Calculated properties

crystal; space group; functional; spin polarisation of current [%]
K2MnU2Te6; C2/m; r2SCAN+rVV10; 100
calcium ferrite-type NaTi2O4; -; r2SCAN+U; 100
EuMg5Bi2Sb2; P-3m1; r2SCAN+rVV10; 99
TlCoUS3; Cmcm; DFT-r2SCAN; 100
Rb2U2ZrS6; C2/m; r2SCAN+rVV10; 100
Li5Ce3S8; R-3m; DFT-r2SCAN; 100
K2Cr2TiTe6; C2/m; r2SCAN+rVV10; 97
Cu3O2(AsF6); C2/m; r2SCAN+U+rVV10; -100